| compound | space group | functional | Hill shear modulus [GPa] | VRH-averaged elastic modulus E [GPa] | elastic stiffness constant C11 [GPa] | elastic stiffness constant C12 [GPa] | elastic stiffness constant C13 [GPa] | elastic stiffness constant C33 [GPa] |
|---|---|---|---|---|---|---|---|---|
| MnFePtCo | P4mm | MACE-MPA-0 (machine-learned potential) | 63.90 | 171.7 | 265.7 | 94.84 | 182.3 | 224.3 |
| Cu2TlInSe4 | I-4 | PET-OMAD-S (machine-learned potential) | 18.87 | 51.00 | 70.30 | 49.90 | 50.81 | 72.71 |